ordered W₀.₅Mo₀.₅O₃ in P2₁ was studied in r2SCAN+rVV10, where its crystal density equals 6.15 g cm⁻³, its E_compound − E_competing phases equals 0 meV per atom and its cohesive energy E_c equals 6.15 eV per atom.

Within r2SCAN+rVV10, Cr3Ti2WO16 in P-1 is found to have a crystal density of 4.07 g cm⁻³, an E_compound − E_competing phases of 21 meV per atom and a cohesive energy E_c of 5.66 eV per atom.

KW₃Te₃ in P6₃/m was studied in r2SCAN+rVV10, where its crystal density equals 8.69 g cm⁻³, its E_compound − E_competing phases equals -32 meV per atom and its cohesive energy E_c equals 5.18 eV per atom.

CuTa₃S₆ in Cmc2₁ was studied in DFT-r2SCAN, where its crystal density equals 6.97 g cm⁻³, its E_compound − E_competing phases equals 46 meV per atom, its cohesive energy E_c equals 5.63 eV per atom and its total DOS at the Fermi energy equals 0.51 per eV per atom.

ZnV₂O₄(OH)₂ in Pnma was studied in r2SCAN+U, where its crystal density equals 4.26 g cm⁻³ and its E_compound − E_competing phases equals 17 meV per atom.

CsSc12In11Ta4Se36 in P-1 was studied in r2SCAN+rVV10, where its crystal density equals 4.93 g cm⁻³, its E_compound − E_competing phases equals 124 meV per atom and its cohesive energy E_c equals 4.53 eV per atom.

Within DFT-r2SCAN, Hf in Cm is found to have a crystal density of 13.22 g cm⁻³, a cohesive energy E_c of 6.33 eV per atom and a total DOS at the Fermi energy of 0.716 per eV per atom. In experiments on Hf (P63/mmc), the cohesive energy is 6.44 eV per atom (0 K). In experiments on Hf (α, P63/mmc), the density is 13.1 g/cm³ (300 K).

CuAsF6 in R-3 was studied in DFT-r2SCAN, where its crystal density equals 4.04 g cm⁻³, its cohesive energy E_c equals 3.48 eV per atom and its total DOS at the Fermi energy equals 0.07 per eV per atom.

NaB₄P₅ in P4̄m2 was studied in DFT-r2SCAN, where its crystal density equals 2.69 g cm⁻³, its E_compound − E_competing phases equals 58 meV per atom and its cohesive energy E_c equals 4.70 eV per atom.

Ta₂Si₃As in Cmcm was studied in DFT-r2SCAN, where its crystal density equals 9.30 g cm⁻³, its E_compound − E_competing phases equals 103 meV per atom, its cohesive energy E_c equals 5.86 eV per atom and its total DOS at the Fermi energy equals 0.24 per eV per atom.

ScNi₂P₂ in Pnma was studied in DFT-r2SCAN, where its crystal density equals 5.26 g cm⁻³, its E_compound − E_competing phases equals 48 meV per atom, its cohesive energy E_c equals 4.99 eV per atom and its total DOS at the Fermi energy equals 0.59 per eV per atom.

Within r2SCAN+rVV10, In in Fm3̄m is found to have a crystal density of 7.43 g cm⁻³, a cohesive energy E_c of 2.65 eV per atom and a total DOS at the Fermi energy of 0.432 per eV per atom. As measured, In (I4/mmm) has a cohesive energy of 2.52 eV per atom (0 K). As measured, In (distorted ccp, I4/mmm) has a density of 7.31 g/cm³.